tetragonal BaAuTeF (P4/nmm), electrons as charge carriers by r²SCAN + spin-orbit coupling (remark: The undoped crystal's own electrons and holes change the coefficient by 10 μV/K or more up to 10¹⁸ per cm³ at 900 K, and the second set's often at heavier doping and lower temperature too. Those values hang on the gap, and on giving electrons and holes the same relaxation time. r2SCAN usually makes a gap too narrow. HSE06 gives these bands a gap of 1.33 eV) → Seebeck coefficient S at T = 600 K and doping concentration 1e+18 cm⁻³ -523 uV/K, Seebeck coefficient S at T = 600 K and doping concentration 1e+19 cm⁻³ -327 uV/K, Seebeck coefficient S at T = 600 K and doping concentration 1e+20 cm⁻³ -142 uV/K, Seebeck coefficient S at T = 600 K and doping concentration 1e+21 cm⁻³ -42 uV/K